{"compound": "NaLuO2", "space_group": "R-3m", "method": "r2SCAN", "ρ [g/cm3]": 7.28, "energy relative to competing phases [meV per atom]": -141, "cohesive energy of the solid [eV/atom]": 5.81}
{"compound": "CsAgSm2Te4", "space_group": "Cmcm", "system": "non-spin-polarized", "method": "PBE", "ρ [g/cm3]": 6.03}
{"compound": "Hg2MnF6", "space_group": "P-31m", "method": "r2SCAN+U", "ρ [g/cm3]": 7.15, "energy relative to competing phases [meV per atom]": 74}
{"compound": "K2AuAs", "space_group": "Cmcm", "method": "r2SCAN", "ρ [g/cm3]": 4.93, "energy relative to competing phases [meV per atom]": -56, "cohesive energy of the solid [eV/atom]": 2.63}
{"compound": "Be2Al2S5", "space_group": "C2/c", "method": "r2SCAN+rVV10", "ρ [g/cm3]": 2.65, "energy relative to competing phases [meV per atom]": 108, "cohesive energy of the solid [eV/atom]": 4.55}
{"compound": "Ac2HfSe4S", "space_group": "Pbam", "method": "r2SCAN+rVV10", "ρ [g/cm3]": 7.72, "energy relative to competing phases [meV per atom]": 8, "cohesive energy of the solid [eV/atom]": 5.66}
{"compound": "Mg4Ni2U2O11", "space_group": "P4/mmm", "method": "r2SCAN+U", "ρ [g/cm3]": 6.08, "energy relative to competing phases [meV per atom]": 62}
{"compound": "In2ZrF6", "space_group": "P42/m", "method": "PBE", "ρ [g/cm3]": 2.77, "energy relative to competing phases [meV per atom]": 21, "cohesive energy of the solid [eV/atom]": 4.81}
{"compound": "K3PdH5", "space_group": "P4/mbm", "method": "r2SCAN", "ρ [g/cm3]": 2.43, "energy relative to competing phases [meV per atom]": 0, "cohesive energy of the solid [eV/atom]": 2.38}
{"compound": "Zr3PbH", "space_group": "Pm-3m", "method": "r2SCAN", "ρ [g/cm3]": 8.71, "energy relative to competing phases [meV per atom]": 33, "cohesive energy of the solid [eV/atom]": 4.81, "total DOS at the Fermi energy [per eV per atom]": 0.98}
{"compound": "HoCu3Fe4O12", "space_group": "Im-3", "method": "r2SCAN+U", "ρ [g/cm3]": 6.43, "energy relative to competing phases [meV per atom]": 28}
{"compound": "RbFeBeAs2", "space_group": "Cmme", "method": "r2SCAN+rVV10", "ρ [g/cm3]": 4.63, "cohesive energy of the solid [eV/atom]": 3.58}